DFT results

Compound; Symmetry; Case; Theory; Remark; Result; measured
Cu2InSeS2; Cc; arsenic substituting for selenium (AsSe), 1 out of 6; r2SCAN+rVV10; -; electronic DOS in a window of about ±0.4 eV centered on the Fermi energy 0.459 states/eV per atom; -
AsS (arsenic monosulfide); P212121; chlorine substituting for sulfur (ClS) (site 1 of 2), 1 out of 16; r2SCAN+D3(BJ); -; "computed widest band gap in the vicinity of the Fermi level 0.709 eV; computed energy gap between occupied and unoccupied states 0.000 eV"; undoped AsS (realgar, P21/c): band gap 2.5 eV
CoPbO6At; P312; neutral hydrogen interstitial (H_i), supercell size: 27 atoms; DFT (PBEsol); doubtful: the cell isn't fully relaxed; "total spin magnetic moment of the cell 0.907 μ_B; maximum local spin moment 0.517 μ_B"; -
magnesium mercury telluride (MgHgTe2); P3m1; (11-20) face, 9.2 Å thin film; DFT (PBEsol); -; electron affinity χ 4.0 eV; -
CrB2 (chromium diboride); R-3m; (11-20) face, 4.3 Å thin film; PBEsol+DMFT; -; "largest local d moment surviving at long times in the paramagnet 0.540 μ_B; max. instantaneous d moment 2.013 μ_B; quasi-particle mass in units of the bare band mass 1.448"; -
K5H3F2; C2/m; (010) face, 3.8 Å thin film; MS1; -; electron affinity χ 0.5 eV; -
Ca4ZnO5; I4; -; HSE06 hybrid DFT; -; formation enthalpy -2.6 eV per atom; -
Y4AsP2; P21/m; tantalum substituting for yttrium (TaY) (next to 4 P), 1 out of 16; HSE06 hybrid DFT; -; electronic DOS in a window of about ±0.4 eV centered on the Fermi energy 0.467 states/eV per atom; -
α-TeVO4; -; (001) face, 18.1 Å thin film; HSE12; -; maximum local spin moment 0.839 μ_B; -
BaSrGa4Te8; C222; -; DFT (PBEsol); -; "Hill shear modulus 15.14 GPa; polycrystalline Young's modulus (Hill) 37.86 GPa; frequency of the highest optical mode at Γ in the computed cell 236.4 cm-1; alloy formation enthalpy from the Cccm parent compounds SrGa2Te4 and BaGa2Te4 1.203 meV/atom; Poisson's ratio from the Hill-averaged bulk and shear moduli 0.250; longitudinal wave speed cL in a polycrystal 2.876 km s⁻¹"; -
Sr2Ga3 intermetallic; Cmcm; -; DFT (PBEsol); -; average volume per atom 27 Å³ per atom; -
Sc3Ni8In; R3m; neutral Ni vacancy (site 1 of 4), 36-atom cell, from the pure elements; r2SCAN meta-GGA; -; energy of formation 1.5 eV; -
tantalum titanium carbide (Ta4Ti3C7); R3m; hafnium substituting for titanium (HfTi) (site 2 of 3), x_Hf = 11.1%; r2SCAN meta-GGA; -; electronic DOS in a window of about ±0.4 eV centered on the Fermi energy 0.270 states/eV per atom; -
NaLi2Nb3Rh3In3; Imm2; -; TM; doubtful: it includes the strain energy of another functional's geometry; formation enthalpy -0.3 eV per atom; -
Cu3NbS2Te2; Cmm2; iodine substituting for tellurium (ITe), 1 out of 8; r2SCAN+D3(BJ); -; "computed widest band gap in the vicinity of the Fermi level 0.867 eV; computed energy gap between occupied and unoccupied states 0.097 eV"; -
PtZn4Ag4; Cm; -; PET-OMat-S (machine-learned potential); -; ΘD (elastic) 194.7 K; -